Crystal	Space group	System	Method	Remark	Result
Nb	Im-3m	freestanding 1.15 nm (111) film, conduction along [1-21] at 300 K, 12 atomic planes thick	RPBE on rescaled r2SCAN geometries	not checked against measurements; functionals differ widely on its moments	ballistic electrical conductance per unit width with a rigid -0.2 eV shift of the Fermi level 11.9 G₀/nm; ballistic electrical conductance per unit width with a rigid -0.1 eV shift of the Fermi level 7.15 G₀/nm; ballistic electrical conductance per unit width with a rigid +0.1 eV shift of the Fermi level 7.36 G₀/nm; ballistic electrical conductance per unit width with a rigid +0.2 eV shift of the Fermi level 8.37 G₀/nm
slab model of the tetragonal Hf0.5Zr0.5O2 (112) surface (P42/nmc, free-standing, 10 cation layers)	-	3.6 x 3.6 x 5.2 Å reference cell for hkl, interleaved Hf and Zr planes, uncovered surfaces	one-shot HSE06 on r2SCAN+rVV10 orbitals and geometries	not checked against measurements; it may have no barrier to the lower form; only metastable; the k-mesh can miss a band edge	ionization energy averaged over both surfaces 7.28 eV; mean of the top- and bottom-surface EAs 1.96 eV; computed electronic band gap (counting any surface states) 5.3 eV
RhCl(PF3)2 adsorbed on the Rh(111) surface precovered with 5.1 × 10^14 H atoms/cm²	-	supercell area of 1.57 nm²	rev-vdW-DF2	this method missed its lab check on clean surfaces; it may split as it lands	adsorption energy E_ads (negative = bound) -3.26 eV; adsorption energy difference from the bare surface (positive if weaker) 0.07 eV
decomposition of surface-bound Al(CH3)3F to surface-bound Al(CH3)2F and CH3 on aluminum-terminated RuAl(100)	-	-	r2SCAN+rVV10//rev-vdW-DF2	the same calculation in rev-vdW-DF2 missed its lab check; the saddle has no imaginary mode on a rigid slab	energy barrier for the surface reaction from the adsorbed initial state 0.15 eV
SiH2(NMe2)2 adsorbed on fluorinated α-Al2O3(0001), with 15.3 bridging F per nm²	-	coverage 0.73 per nm², intact	r2SCAN+rVV10	-	shortest nonbonded N···Al distance between adsorbate N and surface Al 3.50 Å; largest Δr(Si–N) upon adsorption 0.017 Å; largest Δr(Si–H) upon adsorption -0.010 Å
gaseous GeH3(OSiMe3)	-	name: (trimethylsiloxy)germane	binary-encounter-Bethe (BEB) theory on Hartree-Fock orbitals with an ωB97M-V threshold	not checked against measurements	σ_max (total electron-impact ionization) 17.1 Å²; electron energy at the ionization cross section maximum 73 eV
a 4-atom Pd cluster on bare θ-TaN(0001), ending in Ta	-	lowest form found, unreacted with the surface	r2SCAN+rVV10	this method missed its lab check; a larger cell may hold a lower, longer shape; the program warned about an electronic state; the slab's magnetism may be an artefact; this method wrongly makes the bulk metal magnetic	formation energy per metal atom (reference: bulk metal) -1.01 eV
Σ33 (714)[11-2] STGB in CsCl-type NiAl	-	-	RPBE	not checked against measurements	GBE (grain boundary energy) 1.097 J m⁻²